compound, space group, functional, valence-band separation E_v1 − E_v2 [eV]
PtS2, "P63mc, #186", r2SCAN+rVV10, 0.00